DFT results

* rutile TiO2 with 1 Ti replaced by Mg and 1 oxygen vacancy in a supercell of 8 formula units, MoO2-clamped (110) epitaxial film, most stable arrangement identified, space group P1, ideal rutile axis convention with a ≤ b: PBEsol (remark: not checked against measurements; for one orientation of the dopants; the cell is polar, so this may be a frozen ferroelectric's response; undoped rutile TiO2 comes out much too soft; includes local shifts around the defects) ionic contribution to the polarization based on formal charges 13.4 μC/cm2
* amorphous In-Ga-Zn-O (In:Ga:Zn = 10:1:1), In atom (bonded to 4 O and 1 H; to 5 O without the defect; 2.01 Å from the defect) at an O vacancy holding one H (charge +1; as H on metal; the missing O was bonded to 4 In; nearest metals In at 2.2 Å, In at 2.2 Å, In at 2.5 Å, In at 3.1 Å and Zn at 3.4 Å): r²SCAN (remark: not checked against measurements; a learned potential made the glass; without the cell's charged background, about 0.2 eV higher per unit of positive charge; with the core hole its sign may differ) ΔE_B(In 1s, initial state) with respect to the pristine-film In average 0.20 eV, initial-state ΔBE(In 1s) vs. the same atom without the defect 0.40 eV